DFT results

1. ordered InPSTe1.5Se1.5 in P1: PET-OMAD-S+D3(BJ) (machine-learned potential) (remark: doubtful: it relaxed to a cell whose proportions differ from the given one's by over 8%) bulk modulus 28 GPa
2. CaIrCoSi2 in I-4m2: PET-OMat-S (machine-learned potential) bulk modulus 126 GPa
3. VB3 in C2/m: PET-OMat-S (machine-learned potential) bulk modulus 257 GPa
4. Y2LaNi in P4mm: DFT (PBEsol) bulk modulus 49 GPa
5. Ga4TeS3H4 in P1: PET-OMat-S+D3(BJ) (machine-learned potential) bulk modulus 17 GPa
6. Cu3NbS3Se in R3m: DFT (PBEsol) bulk modulus 45 GPa
7. Ni6Ga4AlSn in I4/mmm: MACE-MPA-0 (machine-learned potential) bulk modulus 148 GPa
8. AgCuAl2 in Cmme: PET-MAD-S 1.6 (machine-learned potential) bulk modulus 100 GPa